compound & space group & system & functional & result \\
\hline
Sc2GeSb2Te7 & P-3m1 & biaxially strained by +2% in the (0001) plane & LDA & volume 29.3 Å³ per atom \\
Co6SiGe & Fm-3m & - & PBEsol & volume 10.4 Å³ per atom \\
ThNa2P2 & P-3m1 & +3% strain applied along the [0001] axis & r2SCAN & lowest optical phonon at the zone centre (negative if imaginary) 116.1 cm⁻¹; mean electronic relative permittivity 8.082; long-wavelength refractive index (mean over directions) 2.843 \\
Zn4HgSe4Te & Imm2 & - & r2SCAN & density 6.001 g/cm³; mean distance to the nearest neighbour 2.504 Å; lattice constant a 4.121 Å; lattice constant b 4.139 Å; lattice constant c 29.38 Å; mean distance from the Hg site to its 4 nearest neighbours 2.727 Å \\
Al2NP & P-4m2 & - & PBEsol & lowest optical phonon at the zone centre (negative if imaginary) 209.8 cm⁻¹ \\
AuCu2In & P4/mmm & on the lattice of AuAg2In & r2SCAN & calculated band gap 0.00 eV \\
Ti2ZnGe3 & Amm2 & -2% biaxial strain in the (100) plane & r2SCAN+SOC & volume 15.3 Å³ per atom \\
NbSrNO2 & P4mm & - & PBEsol & shear modulus (Hill average) 63.61 GPa; Young's modulus (Hill average) 160.5 GPa; elastic constant C11 308.2 GPa; elastic constant C12 95.35 GPa; elastic constant C13 91.24 GPa \\